Within r2SCAN+D3(BJ), S$_8$Si$_3$Zr (space group P$\bar{3}$m1) (remark: doubtful: the cell and its end members may not have kept one structure) is found to have a mixing energy relative to SiS$_2$ and ZrS$_2$ in the P$\bar{3}$m1 structure of 125.3 meV/atom.